Computed values

* NbCs2OCl5 in I4mm, tetragonal, Se at the Cl position (Se_Cl) (site 1 of 2), 1 out of 20: rMS-RPBEl total magnetic moment per cell 1.002 μB, highest spin magnetic moment among all atomic sites 0.506 μB
* ordered Mg0.25Cd0.25Zn0.5Te in P3m1, trigonal, (11-20)-oriented surface, 4.4 Å thin film: vdW-DF2 computed minimum direct band gap 2.276 eV
* PtK2H4 in P4_2/mnm, tetragonal, (100)-oriented surface, 11.1 Å thin film: TM electron affinity χ 1.72 eV
* orthorhombic CuGeO3, Mg at the Cu position (Mg_Cu), x_Mg = 12.5%: PBEsol+SOC (remark: not the ground state) total magnetic moment per cell 4.912 μB, highest spin magnetic moment among all atomic sites 0.564 μB, largest single-atom μ_orb (magnitude) 0.035 μB
* Sn5GaMg4 in P4/mmm, tetragonal, (101)-oriented surface, 9.9 Å thin film: HISS (remark: doubtful) electronic density of states near the Fermi level (within about 0.2 eV) 0.370 states/eV per atom
* ordered Sc0.2In0.8N, (100) thin film, film thickness ~7 Å, {310}-oriented with respect to the parent cubic axes, Al in place of the outermost In: HSE06 ionisation energy 5.37 eV
* CuAu2, (001) thin film, about 11 Å thick, with zinc in place of the outermost gold: LDA electronic density of states near the Fermi level (within about 0.2 eV) 0.306 states/eV per atom
* RuRh2Pt in P4mm, (110) surface, 3.8 Å film: GGA-PBEsol computed band-gap energy 0.00 eV
* ordered W0.6Mo0.4S1.4Se0.6 in Cm, monoclinic, 2D form, 2 layers thick: HSE06+D3(BJ) electron effective mass 0.36 m_0
* Sc4AsS2 in Cmcm: BEEF-vdW electronic density of states near the Fermi level (within about 0.4 eV) 0.619 states/eV per atom
* In6P5As in C2, monoclinic, (100)-oriented surface, 6.3 Å thin film: HISS computed minimum direct band gap 1.345 eV
* IrPTe in Pca2_1, orthorhombic, As at the P position (As_P), 1 out of 8: r²SCAN unit-cell edge length a 6.083 angstrom, b-axis length 6.115 angstrom, cell length c 6.075 angstrom, average distance from the dopant site to its 4 nearest neighbors 2.494 angstrom, lattice volume change on a per-atom basis 0.861 %
* Cs2NbI6 in Fm-3m: r²SCAN electronic density of states near the Fermi level (within about 0.4 eV) 0.800 states/eV per atom
* Mg3In2Ga in Cmmm, (010) surface, 20.4 Å film: LDA (remark: doubtful: it includes the strain energy of another functional's geometry) γ_surf 0.71 J m-2
* ZrPbF6, (110) thin film, about 9 Å thick, with chlorine in place of the outermost fluorine: HSE06 ionisation energy 8.61 eV
* Ru3NbSi2 in P4/mmm, tetragonal: rev-vdW-DF2 (remark: doubtful) electronic density of states near the Fermi level (within about 0.4 eV) 0.557 states/eV per atom
* V2PbBa3O8 in Amm2, orthorhombic: HSE06 (remark: doubtful: it includes the strain energy of another functional's geometry) enthalpy of mixing ΔH_mix from the I4/mmm end members Ba2VO4 and Pb2VO4 -11.19 meV atom⁻¹
* ZnCdMgSe3 in P3m1, trigonal, neutral Se vacancy (V_Se) (next to 3 Cd and 1 Zn), 48-site supercell: r²SCAN0 computed widest DOS gap near the Fermi level E_F 2.743 eV, computed occupied-unoccupied gap 2.743 eV
* PtSc6Te2 in P-62m, hexagonal, (10-10)-oriented surface, 20.1 Å thin film: PET-MAD-S 1.6 (machine-learned potential) γ_surf 0.91 J m-2
* Ti3NbMn4 in Pmmm: HSEsol electronic density of states near the Fermi level (within about 0.4 eV) 0.795 states/eV per atom
* ordered W0.5Mo0.5C in Imm2, orthorhombic, (100)-oriented surface, 5.8 Å thin film: HSE06 electronic density of states near the Fermi level (within about 0.2 eV) 0.424 states/eV per atom
* ordered GaP0.25As0.5Sb0.25 in Amm2, orthorhombic, neutral Ga vacancy (V_Ga) (next to 2 As, 1 P and 1 Sb), 32-atom supercell, elemental reference states: PET-OMat-S (machine-learned potential) defect formation enthalpy ΔH_f 2.31 eV
* Ga2In3N2Sb3 in C2, monoclinic: GGA-PBEsol ΔE_f 0.01 eV atom⁻¹
* CePdGa6 in P4/mmm, neutral Ce-on-Ga antisite (next to 5 Ga), 32-atom cell: r²SCAN (remark: doubtful: the cells may be in different spin or electronic states, so their differences needn't come from the stated change) total magnetic moment per cell 4.719 μB
* In2PBi in I-42d: HSE06 computed occupied-unoccupied gap 0.000 eV
* Y3AuZn2 in P-3m1: GGA-PBEsol computed band-gap energy 0.00 eV
* ordered ZnS0.125Te0.875 in R3m, rhombohedral, neutral Te vacancy (V_Te) (site 6 of 7), 48-site supercell: HSE06 (remark: doubtful: the cells may differ in a second way, such as a distortion that only some of them made, so their differences needn't come from the stated change) mean radial shift ⟨Δr⟩ of the defect's first neighbours (negative if inward) -0.098 angstrom, maximum displacement of a host atom from its unrelaxed position 1.276 angstrom
* La6Mg4BC in C2/m, monoclinic: GGA-PBEsol computed band-gap energy 0.00 eV
* ZnCs2SbH in P2_1/m, monoclinic: GGA-PBEsol (remark: doubtful) reciprocal of the direction-averaged inverse hole effective mass 0.334 m_0
* SnAu6Pd in P-6m2, hexagonal: MS-PBEl electronic density of states near the Fermi level (within about 0.4 eV) 0.333 states/eV per atom
* MnNi3Ga2 in P-3m1, (10-10) surface, 7.0 Å film: HSE06 highest spin magnetic moment among all atomic sites 4.064 μB
* BaSi2 in C2/m, monoclinic, (010)-oriented surface, 10.4 Å thin film: LDA WF 3.45 eV